Relaxed structures from a DFT study of Ru substituting for Al at the coincidence interface of NiAl(110) with Ta-terminated WC-type TaN(0001)

They can include metastable forms and reference structures, such as a clean host or a free molecule. Learned potentials proposed many of the starting structures, and made any amorphous part.

A periodic cell (Al77N60Ni78RuTa80), relaxed in r2SCAN with the first 66 atoms held:
296
Lattice="-8.5906 8.0993 0 -5.7271 -12.149 0 -0.0582 0.4346 23.472" pbc="T T T"
Ni -6.718 -8.091 0.208
Ni -8.602 -3.862 0.227
Ni -9.191 -7.837 0.317
Ni -6.102 -4.305 0.259
Ni -3.56 -4.176 0.258
Ni -12.082 -3.805 0.308
Ni -11.728 -0.152 0.332
Ni -0.564 -0.095 0.284
Ni -8.913 0.208 0.302
Ni -9.167 4.173 0.252
Ni -5.968 4.305 0.345
Al -4.942 -9.923 0.364
Al -4.818 -6.424 0.356
Al -10.448 -5.653 0.384
Al -2.179 -2.166 0.442
Al -10.343 -2.115 0.378
Al -7.555 -1.764 0.414
Al -1.997 1.885 0.4
Al -10.459 2.085 0.374
Al -7.443 2.376 0.408
Al -7.668 6.096 0.378
Al -4.993 -2.033 0.492
Ni -3.462 -0.178 0.512
Ni -6.156 0.343 0.475
Al -4.598 2.141 0.517
Al -7.687 -6.005 0.758
N -4.347 -6.405 20.047
N -5.057 -9.253 20.054
N -7.192 -7.238 20.104
N -9.377 -5.212 20.108
N -6.496 -4.389 20.088
N -3.619 -3.574 20.053
N -11.529 -3.186 20.069
N -8.662 -2.391 20.101
N -5.774 -1.571 20.094
N -2.891 -0.736 20.09
N -10.801 -0.348 20.075
N -7.946 0.446 20.101
N -5.075 1.257 20.11
N -2.199 2.089 20.079
N -10.095 2.502 20.054
N -7.24 3.281 20.074
N -4.354 4.089 20.077
N -9.35 5.323 20.077
N -6.504 6.116 20.08
N -8.64 8.171 20.066
Ta -6.258 -10.439 21.516
Ta -8.389 -8.433 21.543
Ta -5.473 -7.631 21.539
Ta -10.57 -6.49 21.504
Ta -4.807 -4.744 21.475
Ta -12.706 -4.4 21.525
Ta -6.971 -2.798 21.55
Ta -4.045 -1.955 21.532
Ta -12.017 -1.556 21.528
Ta -1.183 -1.141 21.531
Ta -9.159 -0.771 21.541
Ta -11.3 1.288 21.519
Ta -8.502 2.066 21.524
Ta -5.632 2.887 21.543
Ta -10.563 4.123 21.522
Ta -7.689 4.861 21.549
Ta -7.681 -5.612 21.599
Ta -9.924 -3.611 21.555
Ta -6.274 0.002 21.598
Ta -3.388 0.92 21.597
Ni -3.359 -6.1 2.345
Ni -11.904 -1.971 2.349
Ni -6.277 -10.1 2.405
Al -4.785 -8.11 2.401
Ni -11.854 -5.931 2.379
Al -13.384 -3.985 2.358
Al -4.775 -4.038 2.42
Al -1.941 -4.034 2.374
Al -10.403 -3.915 2.405
Ni -8.927 -1.918 2.44
Al -1.932 -0.001 2.425
Al -10.408 0.056 2.375
Ni -8.993 2.128 2.366
Al -7.572 4.189 2.373
Ni -9.103 6.121 2.386
Al -7.658 -8.053 2.48
Ni -6.134 -6.054 2.538
Al -7.536 -3.949 2.475
Ni -3.429 -1.998 2.518
Al -7.569 0.141 2.451
Al -4.764 0.087 2.52
Ni -3.299 2.078 2.517
Ni -6.108 2.158 2.486
Al -4.715 4.172 2.452
Ni -9.084 -5.972 2.595
Ni -6.178 -1.911 2.558
Ni -3.317 -3.959 4.429
Ni -11.9 -3.943 4.374
Al -13.337 -1.949 4.398
Al -10.431 -1.945 4.414
Ni -11.872 0.058 4.401
Ni -0.457 0.058 4.411
Al -10.449 2.099 4.38
Al -7.572 2.126 4.448
Ni -9.018 4.135 4.361
Ni -6.134 4.129 4.435
Al -7.591 6.157 4.408
Al -7.598 -10.046 4.492
Ni -9.029 -7.992 4.525
Ni -6.176 -8.019 4.464
Al -10.481 -5.968 4.522
Al -7.581 -5.986 4.541
Al -4.701 -6.013 4.473
Ni -8.99 -3.967 4.486
Ni -6.131 -3.993 4.529
Al -1.87 -1.965 4.458
Al -7.568 -1.943 4.53
Ni -8.989 0.093 4.457
Ni -6.143 0.108 4.534
Ni -3.297 0.059 4.52
Al -4.705 2.116 4.53
Al -4.736 -1.943 4.568
Ni -3.254 -5.976 6.431
Al -13.322 -3.949 6.394
Ni -11.877 -1.929 6.411
Al -10.43 0.081 6.425
Ni -8.996 2.087 6.415
Al -10.407 4.128 6.405
Al -7.541 4.127 6.414
Ni -6.147 -10.016 6.459
Al -7.557 -7.976 6.541
Al -4.7 -7.994 6.451
Ni -11.903 -5.95 6.499
Al -10.446 -3.96 6.46
Al -4.671 -3.939 6.54
Ni -8.996 -1.942 6.506
Al -7.56 0.067 6.521
Al -1.832 0.098 6.483
Ni -6.123 2.089 6.533
Ni -3.252 2.132 6.546
Al -4.712 4.147 6.538
Ni -8.992 6.155 6.478
Ni -9.012 -5.972 6.579
Ni -6.105 -5.965 6.551
Al -7.552 -3.954 6.569
Ni -6.127 -1.937 6.6
Ni -3.205 -1.933 6.564
Al -4.678 0.088 6.564
Ni -8.918 4.051 8.309
Ni -11.954 -3.924 8.39
Al -10.411 -1.974 8.448
Al -13.316 -1.846 8.438
Ni -11.805 0.076 8.438
Ni -0.388 0.1 8.413
Al -10.429 2.128 8.431
Ni -6.05 -7.866 8.541
Al -4.592 -5.908 8.522
Ni -3.141 -3.919 8.48
Ni -9.043 0.038 8.486
Al -7.564 2.017 8.515
Ni -6.157 4.067 8.53
Al -7.567 6.128 8.529
Al -7.488 -9.923 8.566
Ni -8.967 -7.955 8.594
Al -10.509 -6.013 8.558
Al -7.531 -5.896 8.585
Ni -9.059 -3.993 8.559
Al -7.579 -1.983 8.601
Al -4.596 -1.884 8.583
Al -1.721 -1.948 8.649
Ni -6.115 0.041 8.579
Ni -3.142 0.15 8.559
Al -4.647 2.104 8.592
Ni -6.007 -3.901 8.666
Ni -11.812 -1.99 10.334
Al -10.716 -4.077 10.443
Al -13.417 -3.652 10.418
Ni -9.162 1.961 10.392
Al -4.419 -7.82 10.528
Al -10.43 -0.021 10.533
Al -7.511 3.854 10.502
Ni -6.003 -9.566 10.607
Al -7.432 -7.628 10.585
Ni -5.777 -5.789 10.625
Ni -3.102 -5.733 10.563
Al -7.58 -4.065 10.595
Al -4.323 -3.646 10.582
Ni -6.181 -1.901 10.649
Al -7.688 0.034 10.559
Al -4.631 -0.02 10.572
Al -1.704 0.384 10.56
Ni -6.057 1.887 10.591
Al -4.701 4.127 10.575
Ru -9.976 4.301 10.639
Ni -9.249 -5.891 10.715
Ni -9.078 -2.132 10.666
Ni -3.127 2.292 10.663
Ni -6.3 6.045 10.682
Ni -8.749 6.459 10.695
Ni -2.845 -1.627 10.807
Ta -12.041 -1.539 12.79
Ta -8.397 2.105 12.793
Ta -6.326 -10.515 12.867
Ta -8.517 -8.462 12.909
Ta -5.682 -7.659 12.902
Ta -10.591 -6.415 12.902
Ta -7.714 -5.663 12.889
Ta -4.932 -4.857 12.913
Ta -12.682 -4.441 12.871
Ta -2.149 -4.002 12.883
Ta -9.81 -3.58 12.893
Ta -7.028 -2.758 12.916
Ta -4.232 -1.988 12.898
Ta -1.315 -1.206 12.902
Ta -9.146 -0.724 12.909
Ta -6.296 0.069 12.907
Ta -3.436 0.841 12.89
Ta -11.33 1.262 12.856
Ta -5.612 2.914 12.896
Ta -7.748 4.964 12.906
N -5.114 -9.279 14.319
N -4.405 -6.443 14.346
N -11.524 -3.179 14.315
N -10.834 -0.35 14.322
N -7.954 0.474 14.346
N -2.252 2.068 14.346
N -10.116 2.485 14.309
N -7.256 3.31 14.346
N -9.423 5.313 14.344
N -8.681 8.133 14.329
N -7.269 -7.25 14.37
N -9.38 -5.214 14.353
N -6.552 -4.404 14.368
N -3.727 -3.581 14.378
N -8.678 -2.359 14.36
N -5.837 -1.56 14.373
N -2.971 -0.769 14.351
N -5.099 1.277 14.352
N -4.398 4.113 14.371
N -6.523 6.129 14.355
Ta -12.016 -1.569 15.736
Ta -11.304 1.268 15.749
Ta -8.443 2.087 15.747
Ta -6.288 -10.483 15.758
Ta -8.442 -8.455 15.781
Ta -5.577 -7.65 15.766
Ta -10.584 -6.421 15.782
Ta -7.727 -5.616 15.785
Ta -4.87 -4.809 15.775
Ta -12.73 -4.396 15.755
Ta -9.868 -3.585 15.769
Ta -7.012 -2.777 15.789
Ta -4.155 -1.966 15.782
Ta -1.284 -1.162 15.771
Ta -9.155 -0.746 15.772
Ta -6.293 0.064 15.783
Ta -3.429 0.864 15.777
Ta -5.577 2.893 15.777
Ta -10.596 4.103 15.763
Ta -7.728 4.915 15.769
N -5.084 -9.264 17.197
N -7.238 -7.234 17.223
N -4.372 -6.429 17.202
N -9.381 -5.209 17.224
N -6.53 -4.402 17.226
N -3.66 -3.585 17.211
N -11.53 -3.184 17.201
N -8.671 -2.373 17.223
N -5.809 -1.56 17.229
N -2.941 -0.75 17.221
N -10.818 -0.351 17.2
N -7.954 0.463 17.215
N -5.088 1.269 17.227
N -2.224 2.077 17.216
N -10.1 2.483 17.195
N -7.241 3.291 17.212
N -4.375 4.098 17.223
N -9.384 5.321 17.208
N -6.521 6.129 17.21
N -8.663 8.155 17.202
Ta -6.269 -10.468 18.644
Ta -5.555 -7.633 18.648
Ta -4.842 -4.798 18.641
Ta -12.714 -4.4 18.645
Ta -11.999 -1.563 18.64
Ta -11.284 1.274 18.638
Ta -8.425 2.076 18.65
Ta -10.566 4.113 18.64
Ta -8.419 -8.449 18.664
Ta -10.569 -6.429 18.658
Ta -7.705 -5.615 18.684
Ta -9.854 -3.592 18.664
Ta -6.994 -2.778 18.672
Ta -4.122 -1.958 18.663
Ta -1.256 -1.151 18.654
Ta -9.139 -0.758 18.66
Ta -6.273 0.053 18.679
Ta -3.407 0.868 18.675
Ta -5.56 2.88 18.666
Ta -7.706 4.914 18.654

A slab (Al77N60Ni78RuTa80), relaxed in r2SCAN with the first 66 atoms held:
296
Lattice="-8.5906 8.0993 0 -5.7271 -12.149 0 0 0 34.22" pbc="T T F"
N -5.776 -12.077 13.678
N -7.926 -10.06 13.691
N -5.057 -9.253 13.666
N -7.192 -7.238 13.715
N -4.347 -6.405 13.658
N -9.377 -5.212 13.719
N -6.496 -4.389 13.7
N -3.619 -3.574 13.664
N -11.529 -3.186 13.681
N -8.662 -2.391 13.712
N -5.774 -1.571 13.706
N -2.891 -0.736 13.701
N -10.801 -0.348 13.687
N -7.946 0.446 13.712
N -5.075 1.257 13.721
N -10.095 2.502 13.665
N -7.24 3.281 13.685
N -4.354 4.089 13.689
N -9.35 5.323 13.689
N -6.504 6.116 13.692
Ta -6.258 -10.439 15.127
Ta -10.57 -6.49 15.116
Ta -4.807 -4.744 15.087
Ta -12.706 -4.4 15.136
Ta -1.972 -3.976 15.134
Ta -4.045 -1.955 15.143
Ta -12.017 -1.556 15.139
Ta -1.183 -1.141 15.142
Ta -11.3 1.288 15.13
Ta -8.502 2.066 15.136
Ta -8.389 -8.433 15.154
Ta -5.473 -7.631 15.151
Ta -7.681 -5.612 15.211
Ta -9.924 -3.611 15.167
Ta -6.971 -2.798 15.161
Ta -9.159 -0.771 15.153
Ta -6.274 0.002 15.209
Ta -3.388 0.92 15.209
Ta -5.632 2.887 15.154
Ta -7.689 4.861 15.161
Ni -6.776 -7.657 17.292
Ni -6.16 -3.87 17.343
Ni -3.618 -3.742 17.341
Ni -8.66 -3.427 17.311
Ni -9.226 4.608 17.335
Al -5 -9.488 17.447
Ni -9.249 -7.402 17.401
Al -4.876 -5.99 17.439
Ni -12.14 -3.371 17.392
Ni -11.786 0.283 17.415
Ni -0.622 0.339 17.368
Ni -8.971 0.642 17.386
Ni -6.026 4.74 17.429
Al -7.783 -9.829 17.483
Al -10.506 -5.218 17.467
Al -10.401 -1.681 17.462
Al -2.237 -1.731 17.526
Al -7.613 -1.33 17.498
Al -10.517 2.52 17.458
Al -7.501 2.811 17.491
Al -7.726 6.531 17.461
Al -5.051 -1.598 17.575
Ni -3.52 0.257 17.595
Ni -6.215 0.777 17.558
Al -4.656 2.576 17.6
Al -7.745 -5.571 17.841
Ru -0.022 0.021 4.673
Ta -6.259 -10.48 6.479
Ta -8.416 -8.437 6.51
Ta -5.542 -7.623 6.505
Ta -10.534 -6.435 6.512
Ta -7.686 -5.612 6.513
Ta -4.83 -4.808 6.503
Ta -12.696 -4.4 6.485
Ta -1.971 -4.015 6.5
Ta -9.816 -3.585 6.511
Ta -6.974 -2.777 6.508
Ta -4.129 -1.976 6.508
Ta -11.998 -1.581 6.495
Ta -1.25 -1.16 6.481
Ta -9.13 -0.758 6.502
Ta -6.25 0.057 6.506
Ta -3.382 0.861 6.502
Ta -11.276 1.259 6.497
Ta -8.402 2.084 6.501
Ta -5.54 2.893 6.506
Ta -7.692 4.931 6.49
N -5.782 -12.095 7.966
N -5.056 -9.248 7.976
N -10.074 -8.042 7.98
N -7.215 -7.23 7.977
N -4.353 -6.425 7.97
N -9.355 -5.21 7.98
N -6.5 -4.397 7.978
N -3.638 -3.592 7.97
N -11.491 -3.175 7.982
N -8.643 -2.376 7.979
N -5.783 -1.565 7.979
N -2.939 -0.751 7.981
N -10.794 -0.355 7.958
N -7.928 0.459 7.968
N -5.064 1.27 7.965
N -2.222 2.085 7.981
N -10.079 2.483 7.965
N -7.213 3.298 7.957
N -9.358 5.303 7.974
N -6.488 6.113 7.98
Ta -6.262 -10.47 9.377
Ta -8.409 -8.448 9.387
Ta -5.547 -7.637 9.378
Ta -10.557 -6.424 9.386
Ta -7.693 -5.611 9.391
Ta -4.831 -4.8 9.377
Ta -12.701 -4.399 9.38
Ta -1.966 -3.991 9.373
Ta -9.84 -3.588 9.387
Ta -6.978 -2.776 9.388
Ta -4.114 -1.965 9.382
Ta -11.988 -1.563 9.375
Ta -1.252 -1.158 9.379
Ta -9.124 -0.753 9.38
Ta -6.262 0.057 9.386
Ta -3.399 0.868 9.386
Ta -11.272 1.271 9.371
Ta -8.409 2.08 9.375
Ta -5.546 2.89 9.383
Ta -7.693 4.915 9.375
N -5.782 -12.091 10.818
N -5.067 -9.255 10.822
N -7.217 -7.228 10.837
N -4.35 -6.421 10.816
N -9.359 -5.211 10.839
N -6.505 -4.398 10.833
N -3.635 -3.582 10.821
N -11.508 -3.184 10.828
N -8.647 -2.374 10.834
N -5.784 -1.561 10.836
N -2.919 -0.748 10.832
N -10.793 -0.35 10.822
N -7.93 0.457 10.83
N -5.067 1.267 10.837
N -2.206 2.082 10.831
N -10.078 2.485 10.816
N -7.216 3.291 10.826
N -4.354 4.098 10.832
N -9.36 5.323 10.822
N -6.499 6.126 10.827
Ta -6.259 -10.466 12.257
Ta -8.408 -8.447 12.274
Ta -5.544 -7.629 12.262
Ta -10.557 -6.43 12.268
Ta -7.694 -5.613 12.294
Ta -4.83 -4.795 12.25
Ta -12.704 -4.401 12.259
Ta -1.963 -3.984 12.253
Ta -9.843 -3.593 12.278
Ta -6.981 -2.777 12.28
Ta -4.109 -1.957 12.27
Ta -11.988 -1.561 12.26
Ta -1.246 -1.15 12.264
Ta -9.127 -0.759 12.273
Ta -6.261 0.052 12.288
Ta -3.397 0.869 12.286
Ta -11.273 1.276 12.254
Ta -8.412 2.075 12.264
Ta -5.548 2.88 12.276
Ta -7.694 4.913 12.265
Ni -3.435 -5.668 19.424
Ni -11.998 -1.536 19.424
Ni -6.351 -9.673 19.492
Al -4.871 -7.681 19.481
Al -10.544 -7.566 19.538
Ni -11.957 -5.514 19.456
Al -13.468 -3.557 19.453
Al -4.856 -3.609 19.498
Al -2.025 -3.605 19.459
Al -10.527 -3.49 19.494
Ni -9.034 -1.498 19.508
Al -2.002 0.428 19.52
Al -10.503 0.482 19.457
Al -7.67 0.561 19.529
Ni -9.088 2.552 19.451
Al -7.676 4.611 19.461
Ni -9.183 6.55 19.46
Al -7.748 -7.631 19.557
Ni -6.205 -5.626 19.61
Al -7.648 -3.532 19.556
Ni -3.503 -1.57 19.59
Ni -6.282 -1.498 19.622
Al -4.855 0.507 19.6
Ni -3.379 2.486 19.602
Ni -6.214 2.578 19.569
Ni -9.204 -5.552 19.652
Al -4.841 -9.629 21.506
Ni -6.258 -7.588 21.538
Ni -12.027 -3.535 21.494
Ni -3.405 -3.525 21.519
Al -10.569 -1.537 21.508
Al -1.963 -1.533 21.545
Ni -11.977 0.474 21.476
Ni -9.139 0.494 21.53
Ni -0.538 0.49 21.535
Al -10.566 2.52 21.484
Al -7.719 2.533 21.535
Ni -9.14 4.546 21.464
Ni -6.283 4.527 21.526
Al -7.71 6.573 21.504
Al -7.682 -9.626 21.582
Ni -9.145 -7.581 21.585
Al -10.621 -5.565 21.587
Al -7.695 -5.576 21.577
Al -4.79 -5.588 21.555
Ni -9.147 -3.571 21.555
Ni -6.247 -3.569 21.574
Al -7.714 -1.533 21.584
Al -4.851 -1.52 21.606
Ni -6.286 0.517 21.599
Ni -3.388 0.489 21.597
Al -4.827 2.525 21.59
Al -4.815 -7.589 23.544
Al -1.957 -3.544 23.533
Al -10.58 0.493 23.534
Al -7.724 4.538 23.541
Ni -6.229 -9.611 23.589
Al -7.687 -7.593 23.57
Ni -12.044 -5.593 23.597
Ni -9.149 -5.58 23.592
Ni -6.247 -5.556 23.581
Ni -3.379 -5.553 23.56
Al -10.609 -3.561 23.571
Al -7.713 -3.554 23.569
Al -13.425 -3.55 23.576
Al -4.814 -3.54 23.574
Ni -12.011 -1.526 23.573
Ni -9.168 -1.545 23.572
Ni -6.278 -1.534 23.604
Ni -3.377 -1.504 23.591
Al -7.729 0.485 23.575
Al -4.836 0.501 23.59
Al -1.934 0.512 23.596
Ni -9.156 2.504 23.555
Ni -6.298 2.502 23.576
Ni -3.396 2.533 23.593
Al -4.861 4.541 23.573
Ni -9.112 6.582 23.587
Ni -6.237 -11.642 25.644
Al -7.694 -9.615 25.585
Al -4.83 -9.631 25.645
Ni -9.137 -7.599 25.569
Ni -6.247 -7.585 25.551
Al -10.58 -5.585 25.584
Al -7.697 -5.576 25.592
Al -4.819 -5.566 25.586
Ni -12.025 -3.553 25.636
Ni -9.148 -3.563 25.559
Ni -6.268 -3.549 25.565
Ni -3.378 -3.536 25.565
Al -10.571 -1.534 25.582
Al -7.719 -1.532 25.596
Al -4.833 -1.523 25.603
Al -1.965 -1.519 25.592
Ni -11.99 0.502 25.555
Ni -9.162 0.491 25.568
Ni -6.285 0.493 25.572
Ni -3.398 0.504 25.572
Al -10.565 2.527 25.588
Al -7.721 2.516 25.587
Al -4.848 2.522 25.594
Ni -9.137 4.544 25.552
Ni -6.296 4.53 25.557
Al -7.709 6.581 25.654
Ni -6.35 -9.591 27.501
Ni -11.915 -5.609 27.508
Ni -9.135 -5.58 27.499
Ni -6.258 -5.572 27.494
Ni -3.403 -5.575 27.505
Ni -11.909 -1.494 27.502
Ni -9.133 -1.528 27.509
Ni -6.279 -1.528 27.505
Ni -3.41 -1.524 27.513
Ni -9.138 2.523 27.507
Ni -6.285 2.521 27.499
Ni -3.411 2.526 27.501
Ni -9.221 6.545 27.513
Al -7.698 -7.592 27.685
Al -4.833 -7.602 27.671
Al -10.55 -3.554 27.68
Al -7.702 -3.556 27.681
Al -1.976 -3.556 27.697
Al -4.834 -3.55 27.679
Al -10.565 0.506 27.698
Al -7.711 0.498 27.686
Al -4.846 0.502 27.685
Al -1.99 0.504 27.685
Al -4.844 4.538 27.687
Al -7.711 4.552 27.674

A slab (Al77N60Ni78RuTa80), relaxed in r2SCAN with the first 66 atoms held:
296
Lattice="-8.5906 8.0993 0 -5.7271 -12.149 0 0 0 34.22" pbc="T T F"
N -5.776 -12.077 13.678
N -7.926 -10.06 13.691
N -5.057 -9.253 13.666
N -7.192 -7.238 13.715
N -4.347 -6.405 13.658
N -9.377 -5.212 13.719
N -6.496 -4.389 13.7
N -3.619 -3.574 13.664
N -11.529 -3.186 13.681
N -8.662 -2.391 13.712
N -5.774 -1.571 13.706
N -2.891 -0.736 13.701
N -10.801 -0.348 13.687
N -7.946 0.446 13.712
N -5.075 1.257 13.721
N -10.095 2.502 13.665
N -7.24 3.281 13.685
N -4.354 4.089 13.689
N -9.35 5.323 13.689
N -6.504 6.116 13.692
Ta -6.258 -10.439 15.127
Ta -10.57 -6.49 15.116
Ta -4.807 -4.744 15.087
Ta -12.706 -4.4 15.136
Ta -1.972 -3.976 15.134
Ta -4.045 -1.955 15.143
Ta -12.017 -1.556 15.139
Ta -1.183 -1.141 15.142
Ta -11.3 1.288 15.13
Ta -8.502 2.066 15.136
Ta -8.389 -8.433 15.154
Ta -5.473 -7.631 15.151
Ta -7.681 -5.612 15.211
Ta -9.924 -3.611 15.167
Ta -6.971 -2.798 15.161
Ta -9.159 -0.771 15.153
Ta -6.274 0.002 15.209
Ta -3.388 0.92 15.209
Ta -5.632 2.887 15.154
Ta -7.689 4.861 15.161
Ni -6.776 -7.657 17.292
Ni -6.16 -3.87 17.343
Ni -3.618 -3.742 17.341
Ni -8.66 -3.427 17.311
Ni -9.226 4.608 17.335
Al -5 -9.488 17.447
Ni -9.249 -7.402 17.401
Al -4.876 -5.99 17.439
Ni -12.14 -3.371 17.392
Ni -11.786 0.283 17.415
Ni -0.622 0.339 17.368
Ni -8.971 0.642 17.386
Ni -6.026 4.74 17.429
Al -7.783 -9.829 17.483
Al -10.506 -5.218 17.467
Al -10.401 -1.681 17.462
Al -2.237 -1.731 17.526
Al -7.613 -1.33 17.498
Al -10.517 2.52 17.458
Al -7.501 2.811 17.491
Al -7.726 6.531 17.461
Al -5.051 -1.598 17.575
Ni -3.52 0.257 17.595
Ni -6.215 0.777 17.558
Al -4.656 2.576 17.6
Al -7.745 -5.571 17.841
Ru -11.077 -4.749 4.711
Ta -6.26 -10.469 6.503
Ta -8.403 -8.447 6.508
Ta -5.535 -7.637 6.511
Ta -10.542 -6.452 6.488
Ta -7.652 -5.623 6.493
Ta -4.823 -4.805 6.505
Ta -12.75 -4.394 6.495
Ta -1.963 -4.001 6.503
Ta -9.803 -3.567 6.496
Ta -6.97 -2.78 6.512
Ta -4.11 -1.971 6.502
Ta -11.989 -1.542 6.478
Ta -1.252 -1.164 6.505
Ta -9.125 -0.755 6.509
Ta -6.26 0.056 6.507
Ta -3.395 0.866 6.508
Ta -11.272 1.266 6.503
Ta -8.41 2.077 6.508
Ta -5.543 2.89 6.511
Ta -7.711 4.887 6.483
N -7.931 -10.066 7.973
N -5.066 -9.254 7.965
N -7.208 -7.232 7.971
N -4.348 -6.422 7.976
N -9.351 -5.212 7.968
N -6.492 -4.401 7.973
N -3.634 -3.588 7.968
N -11.51 -3.18 7.959
N -8.621 -2.354 7.991
N -5.78 -1.564 7.977
N -2.921 -0.754 7.973
N -10.794 -0.348 7.966
N -0.09 0.063 7.986
N -7.929 0.459 7.974
N -5.068 1.268 7.977
N -10.077 2.483 7.971
N -7.219 3.29 7.97
N -4.343 4.077 7.986
N -9.366 5.314 7.966
N -6.504 6.123 7.961
Ta -6.265 -10.469 9.379
Ta -8.409 -8.448 9.386
Ta -5.544 -7.635 9.381
Ta -10.555 -6.427 9.378
Ta -7.693 -5.612 9.384
Ta -4.829 -4.8 9.378
Ta -12.707 -4.398 9.376
Ta -1.966 -3.992 9.375
Ta -9.838 -3.588 9.382
Ta -6.975 -2.776 9.389
Ta -4.114 -1.964 9.381
Ta -11.988 -1.564 9.37
Ta -1.253 -1.156 9.381
Ta -9.123 -0.752 9.386
Ta -6.261 0.057 9.389
Ta -3.4 0.868 9.387
Ta -11.272 1.273 9.376
Ta -8.41 2.08 9.382
Ta -5.547 2.888 9.387
Ta -7.693 4.915 9.374
N -5.782 -12.09 10.822
N -7.932 -10.066 10.829
N -5.066 -9.256 10.82
N -7.216 -7.227 10.834
N -4.351 -6.42 10.818
N -9.36 -5.212 10.83
N -6.505 -4.4 10.832
N -3.634 -3.58 10.82
N -11.509 -3.185 10.819
N -8.647 -2.376 10.835
N -5.783 -1.562 10.836
N -2.919 -0.748 10.831
N -10.794 -0.351 10.823
N -7.93 0.456 10.834
N -5.068 1.268 10.839
N -10.078 2.486 10.82
N -7.217 3.292 10.828
N -4.353 4.099 10.831
N -9.36 5.324 10.822
N -6.499 6.127 10.819
Ta -6.259 -10.466 12.26
Ta -8.408 -8.446 12.274
Ta -5.544 -7.629 12.262
Ta -10.557 -6.429 12.265
Ta -7.694 -5.613 12.291
Ta -4.83 -4.795 12.251
Ta -12.703 -4.401 12.258
Ta -1.963 -3.984 12.254
Ta -9.843 -3.594 12.274
Ta -6.981 -2.778 12.28
Ta -4.109 -1.957 12.271
Ta -11.988 -1.562 12.259
Ta -1.245 -1.15 12.267
Ta -9.127 -0.76 12.275
Ta -6.261 0.051 12.289
Ta -3.397 0.87 12.286
Ta -11.273 1.276 12.256
Ta -8.412 2.075 12.267
Ta -5.548 2.88 12.278
Ta -7.694 4.914 12.265
Ni -3.435 -5.668 19.424
Ni -11.998 -1.537 19.423
Ni -6.351 -9.674 19.492
Al -4.871 -7.681 19.481
Al -10.544 -7.566 19.538
Ni -11.957 -5.514 19.456
Al -13.468 -3.557 19.453
Al -4.856 -3.609 19.498
Al -2.025 -3.605 19.459
Al -10.527 -3.491 19.494
Ni -9.034 -1.499 19.508
Al -2.002 0.428 19.52
Al -10.503 0.481 19.457
Al -7.67 0.561 19.529
Ni -9.088 2.551 19.451
Al -7.676 4.611 19.461
Ni -9.183 6.55 19.46
Al -7.747 -7.631 19.557
Ni -6.205 -5.626 19.61
Al -7.647 -3.533 19.556
Ni -3.503 -1.57 19.59
Ni -6.282 -1.498 19.622
Al -4.855 0.507 19.601
Ni -3.378 2.486 19.603
Ni -6.214 2.578 19.569
Ni -9.204 -5.553 19.651
Al -4.841 -9.63 21.506
Ni -6.258 -7.588 21.539
Ni -12.027 -3.536 21.494
Ni -3.405 -3.525 21.519
Al -10.569 -1.538 21.508
Al -1.963 -1.534 21.545
Ni -11.977 0.474 21.476
Ni -9.139 0.494 21.53
Ni -0.538 0.49 21.535
Al -10.566 2.52 21.484
Al -7.719 2.532 21.535
Ni -9.14 4.546 21.464
Ni -6.283 4.526 21.526
Al -7.71 6.573 21.505
Al -7.682 -9.627 21.582
Ni -9.145 -7.581 21.585
Al -10.621 -5.566 21.587
Al -7.695 -5.576 21.577
Al -4.79 -5.589 21.555
Ni -9.147 -3.572 21.555
Ni -6.247 -3.57 21.574
Al -7.714 -1.533 21.584
Al -4.851 -1.521 21.606
Ni -6.286 0.516 21.599
Ni -3.388 0.489 21.597
Al -4.827 2.524 21.59
Al -4.815 -7.589 23.544
Al -1.957 -3.545 23.533
Al -10.58 0.493 23.535
Al -7.724 4.538 23.541
Ni -6.229 -9.611 23.589
Al -7.687 -7.594 23.57
Ni -12.044 -5.593 23.597
Ni -9.149 -5.581 23.592
Ni -6.246 -5.557 23.581
Ni -3.379 -5.553 23.56
Al -13.425 -3.55 23.576
Al -10.609 -3.561 23.571
Al -7.713 -3.555 23.569
Al -4.814 -3.541 23.574
Ni -12.011 -1.527 23.574
Ni -9.168 -1.546 23.572
Ni -6.278 -1.534 23.604
Ni -3.377 -1.505 23.591
Al -7.729 0.484 23.575
Al -4.836 0.501 23.59
Al -1.934 0.512 23.596
Ni -9.156 2.503 23.555
Ni -6.298 2.501 23.576
Ni -3.396 2.533 23.593
Al -4.861 4.54 23.573
Ni -9.112 6.582 23.587
Ni -6.237 -11.643 25.644
Al -7.694 -9.616 25.586
Al -4.83 -9.632 25.645
Ni -9.137 -7.599 25.57
Ni -6.246 -7.586 25.551
Al -10.579 -5.586 25.584
Al -7.697 -5.577 25.592
Al -4.819 -5.567 25.586
Ni -12.025 -3.553 25.636
Ni -9.148 -3.564 25.559
Ni -6.268 -3.549 25.565
Ni -3.378 -3.537 25.565
Al -10.571 -1.535 25.582
Al -7.719 -1.533 25.596
Al -4.833 -1.524 25.603
Al -1.965 -1.519 25.593
Ni -11.99 0.502 25.555
Ni -9.162 0.491 25.569
Ni -6.285 0.492 25.573
Ni -3.398 0.503 25.572
Al -10.565 2.526 25.588
Al -7.721 2.515 25.588
Al -4.848 2.521 25.594
Ni -9.137 4.543 25.552
Ni -6.296 4.53 25.557
Al -7.708 6.58 25.654
Ni -6.35 -9.593 27.502
Ni -11.914 -5.61 27.508
Ni -9.135 -5.582 27.5
Ni -6.258 -5.573 27.494
Ni -3.403 -5.576 27.506
Ni -11.909 -1.496 27.503
Ni -9.133 -1.529 27.51
Ni -6.279 -1.529 27.505
Ni -3.41 -1.525 27.513
Ni -9.138 2.522 27.507
Ni -6.285 2.52 27.5
Ni -3.411 2.525 27.502
Ni -9.221 6.544 27.513
Al -7.698 -7.593 27.685
Al -4.833 -7.603 27.672
Al -10.55 -3.555 27.68
Al -7.702 -3.557 27.682
Al -4.834 -3.551 27.679
Al -1.976 -3.557 27.698
Al -10.565 0.505 27.698
Al -7.711 0.497 27.687
Al -4.846 0.501 27.685
Al -1.991 0.503 27.685
Al -4.844 4.537 27.687
Al -7.711 4.551 27.674
